| Crystal | System | Functional | Remark | Result |
|---|---|---|---|---|
| scission of the Si–O bond in the borosilicate glass model cluster SiF3-OB(OH)2 by aqueous HF2⁻ | with 3 extra explicit water molecules and 1 M etchant, via an associative route | LC-ωPBE-D3(BJ)/SMD//B3LYP-D4 | this method missed its lab check | Gibbs energy of the fourth transition state relative to the separated reactants (Si-O breaks and H transfer, 25 °C) -9.3 kJ/mol; Gibbs energy of the product complex relative to the separated reactants (25 °C) -58.8 kJ/mol |
| InGaZnO4 (R3m) with Zr on 11.1% of the Zn sites (1.4×10²¹ cm⁻³) | crystal with Ga and Zn in separate layers, periodic array of neutral dopants, at the undoped r2SCAN lattice, no spin-orbit coupling | TASK on r2SCAN geometries | not checked against measurements | Fermi level above the conduction band edge (undoped host with as many electrons in jellium) 1.814 eV |
| an isolated pair of neutral Ru and Ba atoms | lowest electronic state found, relative to the separate atoms | scalar-relativistic MP2 | not checked against measurements | interaction energy (0.9 Å apart) 423.6 eV; interaction energy (1 Å apart) 265.0 eV; interaction energy (1.1 Å apart) 165.1 eV; interaction energy (1.2 Å apart) 102.0 eV; interaction energy (1.3 Å apart) 62.14 eV; interaction energy (1.4 Å apart) 36.90 eV |
| amorphous In-Ga-Zn oxide (In:Ga:Zn = 1:4:1) | O atom (bonded to 1 In, 1 Ga and 1 Zn; 3.06 Å from the defect) at an O vacancy (charge +2; the missing O was bonded to 3 Ga; nearest metals Ga at 2.0 Å, Ga at 2.1 Å, Ga at 2.2 Å, Ga at 2.9 Å and Ga at 3.5 Å) | LAK on r2SCAN geometries | such values missed their lab check; a learned potential made the glass; includes a lasting rearrangement of the glass | quadrupole coupling C_Q of ¹⁷O 4.25 MHz |
| the gas-phase dissociative ionization e⁻ + BH(NEtMe) → BH + NEtMe⁺ (rearranged) + 2 e⁻ | - | PBE0-D3(BJ)//ωB97X-D3(BJ) | not checked against measurements | thermochemical threshold energy at 0 K 10.13 eV |
| Ru(0001)-(2×2) with 0.25 ML of O in hcp sites | C atom (in C2H6NSi; bonded to 3 H and N; one of 2 alike) of reacted SiH3(NMe2) (split into C2H7NSi (on Ru) and 2 × H (on Ru)), adsorbate coverage of 0.99 per nm² | r2SCAN on r2SCAN+rVV10 geometries | other products may be lower | Bader charge of C (ground state) 0.34 e |
| amorphous Al2O3 surface with an OH density of 7.2 nm⁻² | reaction O-H* + WCl5 → O-WCl4* + HCl at a full inhibitor layer of (dimethylamino)trimethylsilane (bound by SiMe3(NMe2) + H* → SiC3H9* + C2H7N; 2.7 per nm²), less one molecule per cell,, surface cell area 1.11 nm² | r2SCAN+rVV10 | not checked against measurements; one patch of a glass that a learned potential made; the slab has a lower form | reaction energy (from the separated reactants to the adsorbed products) -1.97 eV; reaction energy (from the separated reactants to the separated products) -1.47 eV |
| InGaZnO4 (amorphous) | O atom (bonded to 2 In, 1 Ga and 1 Zn; to 1 In, 1 Ga and 1 Zn without the defect; 3.30 Å from the defect) at interstitial H (charge -1; as a hydroxyl; nearest metals Ga at 2.2 Å, Zn at 2.4 Å, Ga at 2.4 Å, In at 2.9 Å and Ga at 3.0 Å) | r²SCAN | such values missed their lab check; a learned potential made the glass; metals trap two of the electrons, and in HSE06 such forms are almost never as stable as charge +1; includes a lasting rearrangement of the glass | quadrupole coupling C_Q of ¹⁷O 2.26 MHz; field-gradient asymmetry η 0.87 |
| Ga2O3 (amorphous) | H atom (neighbours Ga at 1.56 Å (which has 3 O), Ga at 1.92 Å (4 O); nearest O at 2.17 and 2.56 Å) at an O vacancy holding one H (charge +1; as H on metal; the missing O was bonded to 4 Ga; nearest metals Ga at 1.8 Å, Ga at 2.1 Å, Ga at 2.2 Å, Ga at 2.3 Å and Ga at 3.4 Å) | HSE06 on r2SCAN geometries | such values missed their lab check, which had only other elements; a learned potential made the glass | quadrupole coupling C_Q of ²H 0.086 MHz; field-gradient asymmetry η 0.33 |
| gaseous MoO2Cl(NH2) | name: amidochlorodioxomolybdenum | B2GP-PLYP-D3(BJ)//ωB97X-D3(BJ) | not checked against measurements; a structure keeps a stray imaginary mode | adiabatic electron affinity 1.61 eV; anion vertical detachment energy 2.38 eV |
| Si-doped t-Hf0.5Zr0.5O2 (P42/nmc, 6.25% Si on cation sites) | film constrained in plane to the (111) net of the polar phase, biaxially strained by -2%, own lowest-energy orientation, alloy modeled by one Hf15Zr15Si2O64 SQS | r2SCAN+rVV10 | this method missed its lab check; the tetragonal cell is distorted, and is tetragonal only on average | energy relative to the polar Pca21 film -63.2 meV per formula unit |
| phosphosilicate glass (PSG) with P:Si = 1:8 (Si32P4O74 model) | reaction P=O + NH3 → P(NH2)-OH of one molecule with one P=O bond, at one 1.45 Å bond picked as typical, with the attacked P bonded to 4 O, and the double bond's O to 1 P | r2SCAN on r2SCAN+rVV10 geometries | barely checked against measurements; the glass is a bond-switching model; probably about 0.2 eV too low, to judge by coupled cluster on molecules | transition-state energy (relative to the free gas and the empty glass) 1.64 eV; activation barrier (from the molecule's lowest state beside the bond) 1.85 eV |